According to r2SCAN, S$_{3}$Se$_{4}$Sn$_{7}$ (R3m) has a volume of 26.0 Å³ per atom.
According to TPSS, Mg$_{2}$PdY$_{3}$ (P4/mmm) (remark: doubtful: it includes the strain energy of another functional's geometry) has a formation energy of -0.34 eV per atom.
At the LDA level, Na2MnSnS4 (I-4) shows a magnetic moment of 0.00 μB per atom.
At the vdW-DF-cx level, Ag5Sn (R32) (+2.4% biaxial strain in the (10-10) plane) shows a volume of 18.6 Å³ per atom.
Experiment gives CdO (Fm-3m) an optical gap of 2.2 eV. According to HSE06, cadmium oxide (Pm$\bar{3}$n) has a computed band gap of 1.58 eV.
At the r²SCAN+SOC level, LaPdPt$_{2}$Si$_{2}$ (P$\bar{3}$m1) shows a density of states within about 0.2 eV of the Fermi level of 0.375 states/eV per atom.
According to PBEsol, Mo$_{4}$NbSi (Amm2) has a longitudinal speed of sound in a polycrystal of 6.145 km/s, a transverse speed of sound in a polycrystal of 2.885 km/s and an elastic Debye temperature of 391.0 K.
At the PBEsol level, Pd2B (I4/mcm) shows a density of states within about 0.4 eV of the Fermi level of 0.386 states/eV per atom and a highest zone-centre vibration of the computed cell of 298.8 cm⁻¹.
According to TASK, Br$_{3}$K$_{2}$Na (Immm) has a hole mass (harmonic mean over directions) of 2.084 m_e.
According to SevenNet-0 (machine-learned potential), GeIn$_{2}$MgN$_{4}$ (Pm) (remark: without LO-TO splitting) has a highest zone-center phonon of 664 cm⁻¹.
According to r²SCAN+D3(BJ), MgZn5TeSSe4 (Cm) has a computed band gap of 1.37 eV.
At the MACE-MPA-0 (machine-learned potential) level, BrCsF$_{2}$ (R$\bar{3}$m) (+0.75% biaxial strain parallel to (0001)) shows a volume of 25.3 Å³ per atom.
According to r²SCAN+D3(BJ), C$_{5}$NV$_{3}$Zr$_{3}$ (P4/mmm) has a formation energy of -0.74 eV per atom.
At the MACE-MPA-0 (machine-learned potential) level, AsAuO$_{4}$ (I$\bar{4}$) shows a lowest optical phonon at the zone centre (negative if imaginary) of 152.4 cm⁻¹.
According to PBEsol, Mg$_{2}$S$_{2}$Se$_{3}$TeZn$_{4}$ (C2) (remark: without LO-TO splitting) has a highest zone-center phonon of 337 cm⁻¹.
According to PBE0, Ag$_{2}$BeBrI$_{3}$ (Cm) has a computed band gap of 4.33 eV.
At the r2SCAN level, Ag$_{2}$Ni (I4/mmm) shows a computed band gap of 0.00 eV.
According to CAM-B3LYP+SOC, ordered Mg$_{0.4}$Cd$_{0.4}$Zn$_{0.2}$Se (Imm2) has a computed smallest direct gap of 4.681 eV.
In experiments on AsFeTe (P21/c), the density is 7.98 g/cm³ (arsenopyrite type, 298 K, X-ray density). According to HSE06, AsFeTe (P2$_{1}$/c) has a density of 8.117 g/cm³, a mean distance to the nearest neighbour of 2.392 Å, a lattice constant a of 6.154 Å, a lattice constant b of 6.109 Å, a lattice constant c of 6.179 Å and a β of the conventional cell of 114.5 °.
According to r²SCAN+D3(BJ), Ac$_{2}$Br$_{2}$SSe (P$\bar{4}$m2) (+1.5% biaxial strain parallel to (001)) has an energy relative to the unstrained cell of 4.895 meV/atom and a mean in-plane stress, positive in tension of 1.586 GPa.
At the LDA level, NbAgCu4 (F-43m) shows a formation energy of 0.07 eV per atom.
At the PBEsol level, HfNTi (P4/nmm) shows a lowest optical phonon at the zone centre (negative if imaginary) of 128.7 cm⁻¹.
At the OFR2 level, YZrPb (P4/nmm) shows a formation energy of -0.53 eV per atom.
At the r2SCAN level, Mo$_{3}$Nb$_{5}$ (Cmmm) (keeping the V$_{5}$Mo$_{3}$ lattice) shows a phonon-limited resistivity at 300 K of 4.0 μΩ cm.